Calculated properties

Within r2SCAN-L, La2SeF4 [R-3m] is found to have a derivative of the ¹⁹F shielding constant σ with respect to volumetric strain of -0.13 ppm per % and a max. ¹⁹F chemical shielding span (σ33 − σ11) of 136 ppm.